DFT results

| crystal | system | method | remark | maximum depth d$_{max}$ of Ne below the topmost host atom (negative above it) [Å] | closest-approach distance r$_{min}$ of the projectile to any fluorine atom [Å] | closest-approach distance r$_{min}$ of the projectile to any hafnium atom [Å] | closest-approach distance r$_{min}$ of the projectile to any oxygen atom [Å] | largest kinetic energy acquired by a recoiling O atom of the target [eV] | largest kinetic energy acquired by a recoiling Hf atom of the target [eV] |
|---|---|---|---|---|---|---|---|---|---|
| m-HfO$_{2}$($\bar{1}$11) fluorinated to 18.3 F atoms/nm² | one impact of a neutral 25 eV Ne atom, incident along the normal, on a line that passes 1.14 Å from F 1.0 Å above the top and 1.30 Å from Hf 0.5 Å below the top, slab at 0 K | r2SCAN molecular dynamics | one trajectory, not a mean | 2.40 | 1.48 | 1.86 | 1.61 | 3.44 | 1.45 |